Simulation summary

carborundum [F-43m, cubic], He_i at the Si core of the Lomer edge dislocation, Burgers vector 1/2⟨110⟩, line along ⟨110⟩, glide plane (001), core structure: 5/7 ring, one defect per 12.3 Å of line
functional: HSE06 on r2SCAN geometries
remark: the same calculation in r2SCAN missed its lab check in Si; the crystal between the cell's cores is strongly sheared
binding energy to the dislocation in charge state 0 (positive = attractive): 1.47 eV